Simulation summary

compound  symmetry  system  method  remark  result
wurtzite GaN with In on 41.7% of the cation sites  -  stress-free, one quasi-random Ga28In20N48 cell, uniform polarization reversal through the layered hexagonal structure  HSE06 on r2SCAN+rVV10 geometries  -  computed Eg (at the transition state) 1.79 eV
3C-gallium monophosphide  -  missing Ga atom, charge 0, spin 3/2, about Td symmetry, nucleus: Ga with 4 P at 2.36 Å, 7.16 Å from the atom with the most spin, mean of 4 alike  PBEsol on HSE06 geometries  -  atomic spin population (Voronoi partitioning) 0.000 electrons
T-phase (P42/nmc) ZrO2 (101) film with 6 layers of metal ions and vacuum on both sides  -  indexed on a 3.6 × 3.6 × 5.2 Å cell, bare, doped with 1 Al for Zr and 1 interstitial H per 45 Å² cell, dopants in the outermost cation layer  one-shot HSE06 on r2SCAN+rVV10 orbitals and geometries  not checked against measurements  dopant solution energy (sources: corundum and H2O, sink: monoclinic ZrO2) -0.305 eV per Al
a 5-layer stack of MoS2 in AbA BcB CbC AcA CbC stacking  -  sites lettered from the bottom, anions in capitals  LDA  not checked against measurements  change in average atomic-site electrostatic potential from layer 1 to layer 2 (numbered from the bottom up) -68.7 mV; change in average atomic-site electrostatic potential from layer 2 to layer 3 (numbered from the bottom up) -0.1 mV; change in average atomic-site electrostatic potential from layer 3 to layer 4 (numbered from the bottom up) 81.6 mV; change in average atomic-site electrostatic potential from layer 4 to layer 5 (numbered from the bottom up) -94.5 mV
cubic Y2O3  Ia-3  Zr on Y's site, in its lowest form at each charge  DD-r2SCAN  not checked against measurements  lowest principal elastic dipole moment at charge +1 and EF = Ev (positive sign: defect expands the lattice) -8.2 eV; median eigenvalue of Pij for q = +1 and EF = Ev (positive = lattice expansion) -7.3 eV; largest elastic dipole eigenvalue at charge +1, Fermi energy at the valence-band maximum (positive if the lattice expands) -5.9 eV
a-SiO2 with OH coverage of 4.1 nm⁻²  -  N atom (in a molecule with no bond to the surface; bonded to 2 C and Hf; one of 3 alike) of intact adsorbed HfCp(NMe2)3, adsorbate coverage of 0.69 per nm²  r2SCAN ΔSCF on r2SCAN+rVV10 geometries  not checked against measurements; one small patch, and a learned potential made the glass; the surface is metastable, as it has a lower form; at best metastable, as a reacted form is lower  shift in N 1s core-electron binding energy (CEBE) from N coordinated to 2 C and one Hf in an isolated HfCp(NMe2)3 molecule 0.47 eV; N 1s core-electron binding-energy shift excluding final-state screening, relative to N coordinated by 2 C and Hf in gas-phase HfCp(NMe₂)₃ 1.11 eV; core-hole screening contribution to the N 1s BE shift (referenced to N with 2 C and one Hf as bonded neighbors in HfCp(NMe2)3 vapor) -0.64 eV
CH4 adsorbed on Al/Co-terminated CoAl(110)  -  -  rev-vdW-DF2  -  C-H bond length of the adsorbed species 1.10 Å
Ru(0001) with a quarter monolayer of atomic oxygen adsorbed at hcp hollows in a (2×2) arrangement  -  surface Ru atom (bonded to 9 Ru, and to Cl of the adsorbate; 1.2 Å below the adsorbate-free surface's top heavy atom; one of 2 alike) beside reacted PCl3 (split into ClP (on O and Ru) and 2 × Cl (on Ru)), adsorbate coverage of 0.99 per nm²  RPBE ΔSCF on r2SCAN+rVV10 geometries  its lab check passed, but had no case like this; other products may be lower  EB(Ru 3d5/2) (EF = 0, calibrated to one experimental line) 279.58 eV; Ru 3d5/2 CLS relative to the substrate component -0.42 eV
cyclo[C(CH2CH3)(Si)CHCHCHCH] adsorbed on Ru/Si-terminated CsCl-type RuSi(110)  -  -  rev-vdW-DF2  -  Bader charge on the adsorbate (net) 0.03 e; work function change upon adsorption at one adsorbate per 0.97 nm² -1.09 eV; highest unscaled harmonic adsorbate frequency ω_max 3095 cm-1
gas-phase reaction Cu(NH2) → Cu + NH2  -  -  PBE0-D3(BJ)  -  Cu-N bond length to the leaving ligand in the reactant 1.804 Å; total bond order to the leaving ligand (Wiberg-Mayer analysis) 0.86; k_rel (relaxed force constant) of the bond undergoing dissociation 263 N/m; total Bader charge of the departing ligand in the reactant complex -0.42 e; electronic dissociation energy to unrelaxed fragments 248 kJ mol⁻¹
indium gallium oxide (amorphous, 2 In per 1 Ga)  -  O atom (bonded to 1 In and 2 Ga; 1.53 Å from the defect) at an O vacancy holding one H (charge +1; as H on metal; the missing O was bonded to 1 In and 2 Ga; nearest metals Ga at 2.1 Å, Ga at 2.5 Å, In at 3.1 Å, Ga at 3.2 Å and Ga at 3.6 Å)  HSE06 on r2SCAN geometries  such values missed their lab check; a learned potential made the glass; the sign means little, as η is near 1  C_Q(¹⁷O) -5.18 MHz
HfO2(-111) (monoclinic, fluorinated surface, 18.3 F/nm²)  -  reaction Hf* + 4 F* + Si(CH3)3(OCH3)(g) → Hf vacancy + HfF3(OCH3)(g) + SiF(CH3)3(g) at a top Hf atom (originally bonded to already come out onto the surface, 6.3 Å from its site, and has 6 F), after surface restructuring, in a cell of 1.31 nm²  RPBE//r2SCAN+rVV10  r2SCAN+rVV10 missed its lab check on which materials etch; the surface has many rebuilt forms, and lower ones may exist; the surface is metastable, as it has a lower form  energy of the overall reaction per atom removed 0.84 eV
third transition state in the aqueous cleavage of the Si-N bond of SiF2-NH in the ring SiF2NH(SiH2NH)2 (a cluster model of silicon nitride) by HF with H3O⁺  -  3 further explicit waters, etchant at 1 mol/L, its parts already together, associative path; at this point: Si-N breaks  B3LYP-D4/C-PCM  -  internuclear distance of the scissile Si–N bond to the leaving group 2.657 Å; magnitude of the imaginary frequency ν‡ 62 cm-1
amorphous Ga-Zn oxide (Ga:Zn = 1:2)  -  Ga atom (neighbours O at 1.79, 1.83 and 1.85 Å; nearest metal Ga at 2.88 Å; 1.65 Å from the defect) at an O vacancy (charge +1; the missing O was bonded to 3 Ga; nearest metals Ga at 1.6 Å, Ga at 1.9 Å, Ga at 2.4 Å, Zn at 3.5 Å and Zn at 3.7 Å)  r2SCAN  not checked against measurements; a learned potential made the glass; this method's Ga and In couplings were 30 to 70% too small in two measured radicals; the isotropic part lacks core polarization; this form is never the stable one in HSE06  isotropic hyperfine coupling a_iso of gallium-69 887 MHz; smallest-magnitude principal value of the ⁶⁹Ga hyperfine tensor 832 MHz; intermediate-magnitude ⁶⁹Ga A-tensor principal component 836 MHz; ⁶⁹Ga hyperfine coupling Azz (largest-magnitude principal value) 994 MHz
silicon (100) surface in the 2×1 reconstruction with one hydrogen atom at each end of every dimer  -  etch step (*Si)2(*SiH)SiH + I(g) → (*Si)2(*SiH)Si• + HI(g) (I• taking H), 1.18 nm² slab model  r2SCAN+rVV10  not checked against measurements; without the halogen atom's spin-orbit coupling  adsorption energy ΔE_ads of the unreacted species (more negative = more strongly bound) -0.53 eV; ΔE_rxn with reactants and products at infinite separation 0.08 eV
theta-aluminum(III) oxide  -  pair made of a Hf substitutional on Al and a Si substitutional on Al, charge 0, Cs symmetry, atom: the defect's Si, with 4 O as neighbours  r2SCAN  -  highest single-atom vibrational wavenumber with all other atoms frozen 526 cm-1; Einstein-oscillator wavenumber ν̃_E for one atom vibrating along its second-stiffest axis in an otherwise rigid lattice 498 cm-1; Einstein wavenumber along the softest principal axis (all other atoms fixed) 493 cm-1
amorphous In3GaZn2O8 capped with amorphous HfO2  -  Hf atom (bonded to 5 O at 1.93 to 2.11 Å; 4.5 Å from the defect's centre; 1.5 Å into the amorphous HfO2 from the interface) at an O vacancy with added H (charge +1; 0.4 Å into the amorphous HfO2 from the interface) in a stack  PBEsol ΔSCF on HSE06 geometries  atoms' shifts narrowly missed their lab check; one small model of the interface; atoms move off their sites; the passivant doesn't stay bonded at the defect; the frozen core made Hf's shifts 21% too large in test molecules  Hf 4f chemical shift from the average binding energy in the bulk-like region of the amorphous HfO2 in the absence of the defect -0.02 eV; Hf 4f ΔBE (initial-state part, ref. mean BE inside a-HfO2 without the defect) 0.06 eV; Hf 4f binding energy shift arising from final-state effects, relative to the average line inside the amorphous HfO2 in the absence of the defect -0.08 eV
Σ39 (752)[-111] symmetric tilt grain boundary in CsCl-type NiAl  -  -  r2SCAN  -  distance from the center of the largest interstitial hole to the nearest nucleus 2.00 Å
interstitial La in a-C:H (36 at.% H)  -  charge state q = 0, lowest-energy site per supercell, averaged over supercells  r2SCAN  not checked against measurements; the glass is a bond-switching model; the glass settled further in some cells  formation energy with μ_La = E(bulk La) 0.33 eV; solution energy referenced to the isolated La atom -3.60 eV
3C-SiC:Ga (F-43m, [Ga] = 1.8×10²¹ cm⁻³, 3.7% of Si sites)  -  periodic charge-neutral doping, pristine r2SCAN lattice constants, SOC not included  TASK on r2SCAN geometries  the same calculation in HSE06 missed its lab check  computed hole-induced band gap change in the pristine host (jellium model, equal carrier density) 0.049 eV; hole optical effective mass (undoped host, same hole concentration, jellium background) 0.682 m_0; unscreened ħω_p (undoped host, same hole concentration in jellium) 1.90 eV
amorphous SiOCN with 11% H (modelled as Si40O40N18C10H14)  -  reaction Si-N + HCl → Si-Cl + H-N of one molecule with one Si-N bond, at one 1.75 Å bond picked for a low product, with the attacked Si bonded to 2 O and 2 N, and the leaving N to 3 Si at angles of 125° and 126° to the bond  transition-state theory on r2SCAN+rVV10  not checked against measurements; the glass is a bond-switching model; the highest of 2 saddles; rough, as the saddle's unstable mode wasn't resolved; no tunnelling or back reaction  log10 prefactor (s⁻¹, incl. ZPE term, 25 °C) 9.8; lg k at 400 °C (rate constant k in s⁻¹, reactant molecule already beside the bond) 3.7; base-10 logarithm of the per-bond reaction rate in s⁻¹ under equilibrium with the gas phase (p = 1 bar, T = 400 °C) 1.0; log10 prefactor (s⁻¹, incl. ZPE term, 400 °C) 10.4; lg k at 900 °C (rate constant k in s⁻¹, reactant molecule already beside the bond) 6.7; base-10 logarithm of the per-bond reaction rate in s⁻¹ under equilibrium with the gas phase (p = 1 bar, T = 900 °C) 2.7
Si0.5Ge0.5(100)-(2×1) with the dangling bond of every dimer atom saturated by one H  -  C atom (in C2H5; bonded to 2 H and C, and to Si of the surface) of reacted ZnEt2 (split into C2H5Zn (on Ge) and C2H5 (on Si)), adsorbate coverage of 0.82 per nm²  r2SCAN+rVV10  one random arrangement of the alloy; other products may be lower  carbon–hydrogen bond length 1.10 Å; length of the C–C bond 1.53 Å; bond length between adsorbate C and surface Si 1.89 Å; vertical position with respect to the top non-H surface atom prior to adsorption 1.7 Å
adsorbed SiHI3 on the Si-terminated (011) surface of MnP-type RhSi (axis convention b < a < c)  -  -  rev-vdW-DF2  some starts fell apart, so it may be short-lived  ΔE_ZPE upon adsorption 0 eV; Bader charge on the adsorbate (net) 0.10 e; work function change upon adsorption at one adsorbate per 1.58 nm² -0.49 eV; highest unscaled harmonic adsorbate frequency ω_max 2147 cm-1
non-crystalline Ga2O3  -  O atom (bonded to 3 Ga; 2.75 Å from the defect) at an O vacancy (charge +2; the missing O was bonded to 3 Ga; nearest metals Ga at 2.2 Å, Ga at 2.4 Å, Ga at 2.7 Å, Ga at 3.4 Å and Ga at 3.5 Å)  r2SCAN  not checked against measurements; a learned potential made the glass; without the cell's charged background, about 0.2 eV higher per unit of positive charge; with the core hole its sign may differ  initial-state O 1s core-level binding energy shift relative to the O average in the defect-free film 0.24 eV; initial-state ΔBE(O 1s) vs. the same atom without the defect 0.35 eV
lanthanum monoiodide  P63/mmc  r2SCAN-relaxed structure  r2SCAN + Boltzmann transport with a constant mean free path  this method missed its lab check; the structure isn't fully relaxed; without dispersion, so weakly bound layers or chains may lie too far apart; the bands' parts of the mean Hall coefficient nearly cancel, so unequal scattering could change even its sign; so anisotropic that a polycrystal's value can lie far from the mean  nH(295 K) from the magnitude of the mean Hall coefficient 0.930 ×10²² cm⁻³; μ_Hall/ℓ (T = 295 K, MFP ℓ in nm) 1.96 cm²/Vs
tetragonal P42/nmc Hf0.5Zr0.5O2 with Ce substituting 9.38% of the cations  -  zero stress, one Zr15Hf14Ce3O64 special quasirandom structure (SQS)  HSE06 on r2SCAN+rVV10 geometries  the same calculation in r2SCAN+rVV10 missed its lab check  energy referenced to the polar Pca21 structure 34.9 meV per formula unit
a-Si2N2O surface with 1.7 NH2 nm⁻², 3.4 OH nm⁻² and 3.4 NH nm⁻²  -  (dimethylamino)trimethylsilane adsorbed, at a gas pressure of 10 Pa, in a 1.18 nm² simulation cell  transition-state theory on ωB97M-V//r2SCAN+rVV10  not checked against measurements; one patch of a glass that a learned potential made; the slab has a lower form  log10 θ_mol,eq (fractional, non-reactive) at 250 °C -6.8
gas-phase reaction Al(CH3CH(CH2)CH3)2(Me-amd) → Al(CH3CH(CH2)CH3)(Me-amd)(CH3) + CH3CHCH2  -  Me-amd: N,N'-dimethylacetamidinate  rev-vdW-DF2//PBE0-D3(BJ)  the same calculation in ωB97M-V missed its lab check on main-group barriers  Eyring activation enthalpy at 298 K (single step) 195.9 kJ mol⁻¹
O vacancy with two H inside, in amorphous InGaO (cation ratio In:Ga = 3:1)  -  -  HSE06  a learned potential made the glass; not checked against measurements; in r2SCAN it would probably ionise first at some sites; a larger cell would probably lower r2SCAN's barrier at most sites  site-to-site spread (one standard deviation) of the lowest elementary-hop barrier from two metal-coordinated H to one metal-coordinated H plus a hydroxyl in the 0 charge state 0.28 eV
zirconium(III) nitride  Fm-3m  interstitial Ti diffusion  PBEsol on r2SCAN geometries  not checked against measurements  migration barrier in all three dimensions 0.67 eV; solution energy at the highest saddle point, relative to bulk Ti 8.77 eV
amorphous InGaZnO4 (cooled at 3 K/ps)  -  In atom (neighbours O at 2.04, 2.16, 2.19, 2.23, 2.24 and 2.63 Å; nearest metal In at 3.22 Å; 2.28 Å from the defect) at interstitial H (charge +1; as a hydroxyl; nearest metals In at 2.3 Å, Zn at 2.4 Å, Zn at 2.4 Å, Ga at 2.7 Å and In at 2.8 Å)  r2SCAN  such values missed their lab check, which had only other elements; a learned potential made the glass; includes a lasting rearrangement of the glass  ¹¹⁵In quadrupolar coupling constant C_Q 253 MHz; quadrupolar asymmetry 0.70
gas-phase dissociative electron attachment e⁻ + ZrCl3(NEt2) → ZrCl2(NEt2)⁻ + Cl  -  -  PBE0-D3(BJ)//ωB97X-D3(BJ)  not checked against measurements  thermodynamic threshold (T = 0 K) 4.34 eV